First-principles data

[r2SCAN+rVV10] 2H-MoS2 (P63/mmc, no. 194), K interstitial (K_i): Bader charge of the K atom (defect charge +1) = 0.75 e
[r2SCAN+rVV10] 2H-WSe2 (P63/mmc, no. 194), K on the W site (K_W) (remark: this charge state isn't settled): Bader charge of the K atom (defect charge -1) = 0.62 e, Bader charge of the K atom (defect charge -2) = 0.61 e
[r²SCAN] 4H-SiC, K interstitial (K_i) (remark: this charge state isn't settled): Bader charge of the K atom (defect charge -1) = 0.53 e
[r²SCAN] InAl7N8 (Cm), K on In's site, an ordered alloy: Bader charge of the K atom (defect charge -2) = 0.67 e